A Cl atom (in Cl4Ta; bonded to Ta; Cl-Ta 2.33 Å; one of 2 alike) of reacted TaCl5 (split into Cl4Ta (on O and Zn) and Cl (on Zn)) on hydroxylated wurtzite ZnO(0001) surface with 5.6 OH per nm² in bridge sites (coverage = 0.92/nm2) was studied in PBEsol ΔSCF on r²SCAN+rVV10 geometries (remark: not checked against measurements; the slab has an unscreened polarization field; other products may be lower), where its Cl 2p3/2 chemical shift referenced to gas-phase TaCl<sub>5</sub>, mean of 5 Cl bonded to Ta equals -4.03 eV.
MoO<sub>2</sub>Br<sub>2</sub>* → MoO<sub>2</sub>Br* + Br* on Mo(110) precovered with 10.7 CO/nm² (surface cell area 1.12 nm²) was studied in RPBE//rev-vdW-DF2 (remark: it may split as it lands; the saddle has no imaginary mode on a rigid slab; the reactant is unbound in this method, so this means little), where its activation barrier relative to the adsorbed reactant equals 0.72 eV.
Within RPBE//r²SCAN+rVV10, the reaction Sn* + 4 F* + 4 Zn(C2H5)2(g) → Sn vacancy + Sn(C2H5)4(g) + 4 ZnF(C2H5)(g) at a top Sn atom (originally bonded to 6 F) on SnF<sub>4</sub>(001) facet (1.65 nm² surface cell) (remark: r2SCAN+rVV10 missed its lab check on which materials etch) is found to have an overall reaction energy per atom removed of -0.10 eV.
Within r²SCAN on HSE06 geometries, the complex formed by substitutional Ge and interstitial C in cubic diamond (C) (charge +1, spin 1/2, about C1 symmetry, nucleus: C with 3 C at 1.30 to 1.39 Å, part of the defect, 1.3 Å from the atom with the most spin) (remark: in a test radical the isotropic part was over 25% off the all-electron value) is found to have a carbon-13 contact hyperfine coupling of 37.4 MHz and an axial component b of the carbon-13 hyperfine tensor (A∥ = a + 2b) of 24.9 MHz.